First-principles data

| formula | space group | theory | volume [Å³/atom] |
|---|---|---|---|
| magnesium protactinium sulfide (MgPa$_{8}$S$_{17}$) | No. 12 | DFT-r2SCAN | 22.7 |
| barium copper beryllium fluoride (BaCuBe$_{2}$F$_{8}$) | No. 12 | DFT-r2SCAN | 13.3 |
| intermetallic Ta$_{2}$Rh$_{3}$Ir$_{3}$ | No. 47 | DFT-r2SCAN | 14.6 |
| sodium niobium fluoride (Na$_{3}$NbF$_{8}$) | No. 15 | DFT-r2SCAN | 12.2 |